Computed values

Calculations on Li4NCl (R-3m) with LDA yield a computed bandgap energy of 1.68 eV.
Calculations on a 2D sheet of InGaSSe (R3m) (1 monolayer) with PBE0@PBE yield a computed bandgap energy of 2.85 eV.
With HSE06@PBE, we obtain for the (010) surface of Pb2STe (C2/m) (4.4 Å film) a computed bandgap energy of 2.07 eV.
With PBEsol, we obtain for the (11-20) surface of SnSi2Ge3 (P3m1) (8.1 Å film, hydrogen-capped) a computed bandgap energy of 1.11 eV.